DFT results

- MgO(111) with a hydroxylated surface of 13.1 bridging OH/nm², etch step *Mg + *OH + HCl(g) + H2O(g) → *Mg-Cl + H2O(g) + H2O(g) (HCl turning OH into H2O, with H2O as the proton's relay), 0.91 nm² cell: r²SCAN+rVV10 (remark: the saddle covers only a later part of the step; the saddle may be that of another motion) Mg-Cl distance at the transition state (a bond that the reaction forms) 3.93 Å, O-H distance at the TS (shorter of the two bonds formed) 0.97 Å, O-H bond length at the saddle point, longer of two new bonds 0.99 Å, chlorine–hydrogen separation in the transition state for the bond that breaks 2.08 Å, oxygen–hydrogen separation in the transition state for the bond that breaks 2.16 Å, O-Mg distance at the transition state (a bond that the reaction breaks, shortest of 3) 3.54 Å